Calculated properties

thermal ALD cycle PtF6/purge/NH3/purge/H2/purge for Pt growth on Pt(111), doses: 10 Pa for 2 s then 100 Pa for 10 s then 100 Pa for 10 s, with 5 s purges by a mean-field microkinetic model on r²SCAN+rVV10//rev-vdW-DF2 (worse than guessing on published processes) (remark: this model missed its lab check; saturation is unsure, as dense layers rebuild the surface) => bottom of the ALD process temperature window, scan of 50–400 °C 50 °C
cubic AuAl2 (Fm-3m), vacancy-mediated Ga diffusion, Al sublattice, paired with V_Al, rich limits at the elemental references or the onset of spontaneous vacancy formation, other compounds not considered by r2SCAN (remark: this method missed its lab check; diffusion in real samples may be far faster) => activation energy of diffusion with equilibrium vacancies, Au-rich 2.21 eV, activation energy of diffusion with equilibrium vacancies, Al-rich 2.93 eV
(000-1) face of 4H-SiC with one H on each top C atom, after adsorbing 4.1 H atoms per nm², 0.98 nm² supercell by r²SCAN+rVV10 (remark: a rebuilt layer, which a real surface needn't reach; on the hexagonally stacked one of this polytype's two terraces) => mean Bader charge of added H bonded to 1 C -0.04 e, mean H-C bond length for added H bonded to 1 C 1.087 Å
ZnInGaO4 (R3m), Be on Zn's site, ordered model, neutral by r²SCAN + T-matrix (remark: not checked against measurements; the real, disordered material conducts heat much less well) => minimum resonant phonon-scattering frequency, sharp or broad, from the phase shifts δ(ω) 3.0 THz